Simulation summary

WC gives CaZrIr6Si4 (P6/mmm) a N(E) within ~0.4 eV of EF of 0.357 states/eV per atom.

PBE predicts that Ba4HfZrNb2O12 (P4/mmm) has a N(E) within ~0.4 eV of EF of 0.213 states/eV per atom.

PBE+D3(BJ) predicts that WMoSeTe₃ (Pm) (+1% (001) biaxial strain) has a N(E) within ~0.4 eV of EF of 0.339 states/eV per atom, an elastic strain energy of 2.168 meV atom⁻¹ and an average in-plane normal stress (+ tensile, − compressive) of 1.570 GPa.

PBE predicts that Fe2GeS4 (Fd-3m) has a N(E) within ~0.4 eV of EF of 0.506 states/eV per atom.

vdW-DF2 predicts that LaYRu6Sn4 (P6/mmm) has a N(E) within ~0.4 eV of EF of 1.173 states/eV per atom, a spin polarization around the Fermi energy of -19.09 % and a maximum spin magnetic moment on a single atom of 0.460 μ_B.

LDA predicts that TiVO₄ (Pmn2₁) has a N(E) within ~0.4 eV of EF of 0.380 states/eV per atom, a spin polarization around the Fermi energy of 75.90 % and a maximum spin magnetic moment on a single atom of 0.765 μ_B.

PBE gives CrMoN₂ (P3̄m1) a N(E) within ~0.4 eV of EF of 0.636 states/eV per atom, a spin polarization around the Fermi energy of -0.57 % and a maximum spin magnetic moment on a single atom of 0.620 μ_B.

PBEsol gives WMoSi₂C₄ (P3m1) (P3m1-type order, 30% pairs of dissimilar atoms) a N(E) within ~0.4 eV of EF of 0.394 states/eV per atom and a relative energy vs. the P3m1 ordering with 20% heteroatomic pairs of 61.70 meV atom⁻¹.

PBEsol predicts that La₃FeAl₂O₉ (P4/mmm) has a N(E) within ~0.4 eV of EF of 0.185 states/eV per atom and a spin polarization around the Fermi energy of -59.82 %.

rev-vdW-DF2 gives Pt₁₀Zn₃Sn₃ (Amm2) (+1.2% (100) biaxial strain) a N(E) within ~0.4 eV of EF of 0.312 states/eV per atom.

PBEsol predicts that CSi₅ (C2/m) has a N(E) within ~0.4 eV of EF of 0.091 states/eV per atom.

WC gives FeYAsS (P4/nmm) (ferromagnetic) a N(E) within ~0.4 eV of EF of 0.621 states/eV per atom, a spin polarization around the Fermi energy of -53.20 % and a maximum spin magnetic moment on a single atom of 1.781 μ_B.

PBE gives γ-cobalt(II) orthosilicate (+3% (001) biaxial strain) (remark: doubtful: the average over energy may be far from the value at the Fermi level itself, and can even change the other way) a N(E) within ~0.4 eV of EF of 0.595 states/eV per atom.

PBE+D3(BJ) gives ordered NbS₁.₅Se₀.₅ (P3m1) (remark: doubtful) a N(E) within ~0.4 eV of EF of 0.687 states/eV per atom.

PBE predicts that Hf6AlSiC4 (P-6m2) has a N(E) within ~0.4 eV of EF of 0.250 states/eV per atom.

MS2 gives WCoNi₂Si₈ (P2/m) a N(E) within ~0.4 eV of EF of 0.382 states/eV per atom.

PBEsol predicts that Mo3CrN4 (P-3m1) has a N(E) within ~0.4 eV of EF of 0.572 states/eV per atom.

GFN1-xTB (tight binding) predicts that NbW₃S₇Se (Cm) (under uniaxial strain of +2% in the [100] direction, other dimensions fixed) has a N(E) within ~0.4 eV of EF of 0.327 states/eV per atom, an elastic strain energy of 1.539 meV atom⁻¹ and a tension-positive uniaxial stress of 1.361 GPa.

PBE gives Fe₁₄CoNi (Cmmm) (-1.5% (001) biaxial strain) a N(E) within ~0.4 eV of EF of 0.868 states/eV per atom, a spin polarization around the Fermi energy of -3.55 %, a maximum spin magnetic moment on a single atom of 2.517 μ_B, an elastic strain energy of 6.134 meV atom⁻¹ and an average in-plane normal stress (+ tensile, − compressive) of -5.474 GPa.

r2SCAN gives W₂VN₃ (C2/m) a N(E) within ~0.4 eV of EF of 0.496 states/eV per atom and a maximum spin magnetic moment on a single atom of 1.906 μ_B.

rev-vdW-DF2 predicts that Ag5Cu2Al5 (P3m1) (+4.5% shear strain between [1-100] and [11-20]) has a N(E) within ~0.4 eV of EF of 0.327 states/eV per atom and a σ_shear of 0.523 GPa.

PBEsol gives Ga3N2P (P63mc) (at 3 GPa) a N(E) within ~0.4 eV of EF of 0.067 states/eV per atom.

TPSS predicts that Si₃Sb₄ (P6₃/m) (remark: doubtful) has a N(E) within ~0.4 eV of EF of 0.268 states/eV per atom.

PBE predicts that CoNiGeSi (Pm) (+1% (001) biaxial strain) has a N(E) within ~0.4 eV of EF of 0.447 states/eV per atom, an elastic strain energy of 2.331 meV atom⁻¹ and an average in-plane normal stress (+ tensile, − compressive) of 2.679 GPa.

LDA gives W₂V₂Se₃Te₅ (P3m1) (cell parameters taken from W₂Mo₂Se₃Te₅) a N(E) within ~0.4 eV of EF of 0.440 states/eV per atom, a spin polarization around the Fermi energy of -17.91 % and a maximum spin magnetic moment on a single atom of 0.672 μ_B.

PBE gives Au2CuSn3 (P-3m1) (+1.5% uniaxial strain along [0001], other dimensions held) a N(E) within ~0.4 eV of EF of 0.347 states/eV per atom.

LAK predicts that Nb₅N₆ (P6₃/mcm) (remark: doubtful) has a N(E) within ~0.4 eV of EF of 0.279 states/eV per atom.

PBEsol predicts that ordered Sn₀.₅Si₀.₅ (P2₁) has a N(E) within ~0.4 eV of EF of 0.185 states/eV per atom, a GH of 27.09 GPa, a Young's modulus (Voigt–Reuss–Hill average) of 65.49 GPa, a Poisson's ratio (Voigt–Reuss–Hill average) of 0.209, a hardness (Vickers, empirical estimate) of 4.091 GPa and a polycrystalline longitudinal sound velocity of 3.721 km/s.

PBEsol+D3(BJ) predicts that As₄SeO (Pc) has a N(E) within ~0.4 eV of EF of 0.338 states/eV per atom.

r2SCAN predicts that Re₃MoO₁₂ (Cmmm) has a N(E) within ~0.4 eV of EF of 0.193 states/eV per atom.

r2SCAN gives AuMnS₂ (R3̄m) a N(E) within ~0.4 eV of EF of 0.309 states/eV per atom and a maximum spin magnetic moment on a single atom of 2.173 μ_B.

PBE gives Ta₅P₆ (P6₃/mcm) a N(E) within ~0.4 eV of EF of 0.419 states/eV per atom.